First-principles data

Ge3 Rh1 Sr1 (I4mm), pressure: 5 GPa | r2SCAN meta-GGA (remark: without LO-TO splitting) | highest Γ-point phonon frequency: 258 cm-1
Br2 Gd1 I1 (Cmcm) | r2SCAN meta-GGA | cell volume per atom: 33.5 Å^3/atom
NbGa (Cmcm), -1% biaxial strain in the (010) plane | SevenNet-0 (machine-learned potential) | lowest ω_opt(Γ) (< 0 if imaginary): 54.88 cm-1
Cu1 In4 Ni1 (P4/mmm) | DFT (PBEsol) | K0: 84 GPa
N1 Sc1 V2 (Cmmm) | DFT-LDA | heat of formation: -0.95 eV/atom
ordered Mg0.25Zn0.75Te (R3m) | HSE06 hybrid DFT | lowest ω_opt(Γ) (< 0 if imaginary): 32.20 cm-1
TiPtCuZn (I-4m2) | r2SCAN meta-GGA | heat of formation: -0.55 eV/atom
Co1 In2 Sc3 (P4/mmm), biaxially strained by -2.4% in the (110) plane | r2SCAN meta-GGA | cell volume per atom: 19.5 Å^3/atom